First-principles data

According to HSE06@PBE, PbGeO3 (R32, no. 155) has a calculated energy band gap of 2.02 eV. Experiment gives PbGeO3 (phase not stated) an optical gap of 3.94 eV (powder, nanostructure, flower-like microstructures of nanorods 100-300 nm wide, optical absorption edge).
According to PBEsol, ZrTi2PdSi4 (Pm, no. 6) has an average volume per atom of 15.4 Å³ per atom.